Calculated properties

baddeleyite (ZrO2), Ta incorporated on the Zr sublattice next to N incorporated on the O sublattice, charge -1, spin 1/2, on the O site with 4 Zr at a mean 2.21 Å, about C1 symmetry, nucleus: N with 1 Ta at 2.11 Å and 3 Zr at 2.12 to 2.19 Å, part of the defect, 2.11 Å from the atom with the most spin | HSE06 | ¹⁴N isotropic hyperfine coupling constant -3.93 MHz | axial part b of the ¹⁴N hyperfine interaction (A∥ = a_iso + 2b) 1.13 MHz | ¹⁴N NQCC 0.70 MHz | asymmetry parameter η 0.60 | net spin within the atom's Voronoi cell 0.029 electrons | site-projected net spin of s character (PAW sphere) -0.002 electrons
wurtzite-structure ZnO(0001) fluorinated with 5.6 bridging F/nm², etch step *ZnF + HF(g) → *ZnF-F + H (on 1 O), where F is shared with Zn and Zn (HF splitting its H-F bond), one Zn whose initial neighbour distances are O 1.93, O 1.93, O 1.94, F 2.07 Å, in a 1.08 nm² cell | RPBE//r2SCAN+rVV10 (remark: not checked against measurements; the polar slab has an unscreened field) | binding energy of the reactant to the surface (negative if bound) -0.59 eV | ΔE_rxn from isolated reactants to product 0.17 eV